Simulation summary

[r2SCAN+U+rVV10 shifted to the HSE06 gap] monoclinic Br6 Cs1 Mo1 (C2/c): calculated absorption onset relative to the band gap = 0.13 eV, photon energy at which the direct absorption coefficient reaches 10 μm⁻¹ = 1.26 eV, linear absorption coefficient (direct transitions, 589 nm) = 19 per μm, ideal solar cell efficiency for a 0.5 μm thick absorber with direct absorption only = 26.7 %
[r2SCAN shifted to the HSE06 gap] tetragonal Ge2 Si1 Sn1 (I-42d): calculated absorption onset relative to the band gap = 0.24 eV, photon energy at which the direct absorption coefficient reaches 10 μm⁻¹ = 2.03 eV, linear absorption coefficient (direct transitions, 589 nm) = 17 per μm, ideal solar cell efficiency for a 0.5 μm thick absorber with direct absorption only = 24.2 %
[r2SCAN shifted to the HSE06 gap] BiO2 (Pnna): calculated absorption onset relative to the band gap = 0.09 eV, photon energy at which the direct absorption coefficient reaches 10 μm⁻¹ = 2.92 eV, linear absorption coefficient (direct transitions, 589 nm) = 0.00 per μm, ideal solar cell efficiency for a 0.5 μm thick absorber with direct absorption only = 15.9 %
[r2SCAN shifted to the HSE06 gap + spin-orbit coupling] orthorhombic Bi3 Rb1 S5 (Pnma): calculated absorption onset relative to the band gap = 0.09 eV, photon energy at which the direct absorption coefficient reaches 10 μm⁻¹ = 1.92 eV, linear absorption coefficient (direct transitions, 589 nm) = 16 per μm, ideal solar cell efficiency for a 0.5 μm thick absorber with direct absorption only = 27.0 %
[r2SCAN shifted to the HSE06 gap] monoclinic Bi1 Lu1 O4 (P2_1/c): calculated absorption onset relative to the band gap = 0.16 eV, photon energy at which the direct absorption coefficient reaches 10 μm⁻¹ = 2.88 eV, linear absorption coefficient (direct transitions, 589 nm) = 0.00 per μm, ideal solar cell efficiency for a 0.5 μm thick absorber with direct absorption only = 16.2 %
[r2SCAN+rVV10 shifted to the HSE06 gap] NaSrInAs2 (C2/m): calculated absorption onset relative to the band gap = 0.20 eV, photon energy at which the direct absorption coefficient reaches 10 μm⁻¹ = 2.23 eV, linear absorption coefficient (direct transitions, 589 nm) = 8.4 per μm, ideal solar cell efficiency for a 0.5 μm thick absorber with direct absorption only = 24.2 %
[r2SCAN+rVV10 shifted to the HSE06 gap] AgHg2InS4 (I-42m): calculated absorption onset relative to the band gap = 0.05 eV, photon energy at which the direct absorption coefficient reaches 10 μm⁻¹ = 2.26 eV, linear absorption coefficient (direct transitions, 589 nm) = 9.1 per μm, ideal solar cell efficiency for a 0.5 μm thick absorber with direct absorption only = 27.8 %
[r2SCAN+rVV10 shifted to the HSE06 gap] rhombohedral Ge3 H1 (R-3m): calculated absorption onset relative to the band gap = 0.89 eV, photon energy at which the direct absorption coefficient reaches 10 μm⁻¹ = 2.11 eV, linear absorption coefficient (direct transitions, 589 nm) = 9.6 per μm, ideal solar cell efficiency for a 0.5 μm thick absorber with direct absorption only = 12.8 %